Simulation summary

Formula; Space group; Theory; Result; observed
Li3SbS4; P-43m, no. 215; r²SCAN+rVV10; "density 2.04 g/cm³; energy above competing phases 121 meV/atom; cohesive energy 3.36 eV/atom"; -
CsHf3Pd5; Amm2, no. 38; r²SCAN+rVV10; "density 8.94 g/cm³; energy above competing phases 172 meV/atom; cohesive energy 5.32 eV/atom; states at Fermi level 0.74 per eV per atom"; -
BaPtZn; P63/mmc; r²SCAN+rVV10; "density 8.62 g/cm³; energy above competing phases -35 meV/atom; cohesive energy 4.05 eV/atom; states at Fermi level 0.34 per eV per atom"; -
alpha-TiPt; -; DFT (r2SCAN); density 13.07 g/cm³; -
NbTc2As; Fm-3m, no. 225; DFT (r2SCAN); "density 10.16 g/cm³; energy above competing phases 171 meV/atom; cohesive energy 5.67 eV/atom; states at Fermi level 0.19 per eV per atom"; -
K3TiF7; R-3m, no. 166; DFT (r2SCAN); "density 2.65 g/cm³; energy above competing phases 39 meV/atom; cohesive energy 4.60 eV/atom"; -
ZnRh2Se4; Fd-3m, no. 227; DFT (PBEsol); density 6.96 g/cm³; -
ThAl; Cmcm; DFT (PBE); "density 8.05 g/cm³; energy above competing phases 22 meV/atom; cohesive energy 5.18 eV/atom; states at Fermi level 1.04 per eV per atom"; density 8.111 g/cm³ (X-ray density)
InTiSBr5; P2/m, no. 10; r²SCAN+rVV10; "density 4.27 g/cm³; energy above competing phases 21 meV/atom; cohesive energy 3.44 eV/atom"; -
CsCl-type MgRh; Pm-3m, no. 221; DFT (PBE); "density 6.94 g/cm³; energy above competing phases -75 meV/atom; cohesive energy 4.05 eV/atom; states at Fermi level 0.56 per eV per atom"; -
LaGdAl2O6; R32, no. 155; DFT (r2SCAN); "density 6.97 g/cm³; energy above competing phases 16 meV/atom; cohesive energy 6.80 eV/atom"; -
Sc4HgSi4; Pmmn; DFT (r2SCAN); "density 4.92 g/cm³; cohesive energy 4.66 eV/atom; states at Fermi level 0.445 per eV per atom"; -
SmZnPO; P4/nmm, no. 129; DFT (r2SCAN); "density 6.40 g/cm³; energy above competing phases 28 meV/atom"; -
SrLa3AlTe3; Pm-3m; r²SCAN+rVV10; "density 5.53 g/cm³; energy above competing phases 50 meV/atom; cohesive energy 4.73 eV/atom; states at Fermi level 0.23 per eV per atom"; -
Cd3(OH)6·2H2O; C2/m, no. 12; r²SCAN+rVV10; "density 4.20 g/cm³; energy above competing phases 6 meV/atom; cohesive energy 3.54 eV/atom"; -
KTlCo2O4; I-4, no. 82; r²SCAN+U; density 5.77 g/cm³; -
Ra5Cl2F8; R3m, no. 160; DFT (r2SCAN); "density 6.54 g/cm³; energy above competing phases 68 meV/atom; cohesive energy 4.90 eV/atom"; -
AgAlO2; Pna21, no. 33; DFT (r2SCAN); "density 5.44 g/cm³; energy above competing phases 83 meV/atom; cohesive energy 5.14 eV/atom"; -
CaSnS3; R-3, no. 148; DFT (PBEsol); density 3.60 g/cm³; -
TlPb2O2Br3; C2/m, no. 12; r²SCAN+rVV10; "density 7.45 g/cm³; energy above competing phases 18 meV/atom; cohesive energy 3.33 eV/atom"; -
ScPS4; P-1; r²SCAN+rVV10; "density 2.57 g/cm³; energy above competing phases -49 meV/atom; cohesive energy 4.44 eV/atom"; -
ZrPtGa; Pnma, no. 62; DFT (r2SCAN); "density 11.20 g/cm³; energy above competing phases 42 meV/atom; cohesive energy 5.78 eV/atom; states at Fermi level 0.52 per eV per atom"; -
Ba2Ir; P-3m1, no. 164; DFT (PBE); "density 5.79 g/cm³; cohesive energy 3.81 eV/atom; states at Fermi level 0.80 per eV per atom"; -
inverse perovskite LiSrH3; -; DFT (r2SCAN); "density 2.96 g/cm³; energy above competing phases -23 meV/atom; cohesive energy 2.68 eV/atom"; density 2.877 g/cm³ (perovskite, X-ray powder diffraction)
CsAsO2; Pbcm; r²SCAN+rVV10; "density 4.64 g/cm³; energy above competing phases -10 meV/atom; cohesive energy 4.06 eV/atom"; -
ThCo2Si2; I4/mmm, no. 139; DFT (r2SCAN); "density 8.62 g/cm³; energy above competing phases -103 meV/atom; cohesive energy 5.69 eV/atom; states at Fermi level 0.52 per eV per atom"; -
LiPtAl2; Fm-3m, no. 225; DFT (r2SCAN); "density 7.69 g/cm³; cohesive energy 4.50 eV/atom; states at Fermi level 0.23 per eV per atom"; -
β-SrCN2; R-3m, no. 166; DFT (r2SCAN); "density 3.08 g/cm³; energy above competing phases -415 meV/atom; cohesive energy 5.73 eV/atom"; -
La4N2Te3; C2/m; DFT (r2SCAN); "density 6.09 g/cm³; energy above competing phases 33 meV/atom; cohesive energy 5.45 eV/atom"; -
CuZr2S4; Fd-3m; DFT (r2SCAN); "density 4.42 g/cm³; energy above competing phases -1 meV/atom; cohesive energy 5.42 eV/atom; states at Fermi level 0.40 per eV per atom"; -
NbFeB; P-62m, no. 189; DFT (r2SCAN); "density 7.94 g/cm³; energy above competing phases 62 meV/atom; cohesive energy 6.27 eV/atom; states at Fermi level 0.40 per eV per atom"; -
Pa2C2BrCl; P4mm, no. 99; DFT (r2SCAN); "density 8.35 g/cm³; cohesive energy 6.31 eV/atom"; -